Calculations on beta-Y2Si2O7 (010) (outermost layer Y, subsurface 2 O, from the bulk band edges) with DFT-r2SCAN yield an EA of 0.07 eV.